Computed values

Task: estimate the PBEsol on r2SCAN+rVV10 geometries result for perovskite SrZrO3 ((111) film at 0% biaxial strain, space group Pnma, pseudocubic axes a ≤ b ≤ c) (remark: not checked against measurements).
Answer: average BEC of O along a -2.80 e, mean Born effective charge Z*bb of O -2.82 e and site-averaged BEC of O along c -2.82 e

Q: What does PBEsol on r2SCAN+rVV10 geometries give for perovskite SrTiO3 with 1 Y for Ti and 1 Nb for Ti in 4 formula units (lowest arrangement found, stress-free, space group P1, pseudocubic axes a ≤ b ≤ c) (remark: not checked against measurements)?
A: The average BEC of O along a is -2.76 e, the mean Born effective charge Z*bb of O is -2.77 e and the site-averaged BEC of O along c is -2.80 e.